A surface Hf atom (bonded to 5 O, and to O of the adsorbate; 0.8 Å below the adsorbate-free surface's top heavy atom) beside adsorbed atomic O on bare monoclinic HfO2(001) (coverage 0.95 per nm²) was studied in r2SCAN ΔSCF on r2SCAN+rVV10 geometries (remark: its lab check passed, but had no case like this; the surface is metastable, as it has a lower form; its calibration, in a metal, may not carry over; less sure for a transition metal in a compound), where its core-level Hf 4f7/2 binding energy (from the vacuum level of the adsorbate-free surface, calibrated to one measured line) equals 22.24 eV.